First-principles data

## Hf3Ta4N7 [C2/m]
vdW-DF-C09 results
mean atomic volume: 11 Å³ per atom

## Cr6Zr7 [R-3m, rhombohedral]
DFT (r2SCAN) results
heat of formation: 0.3 eV/atom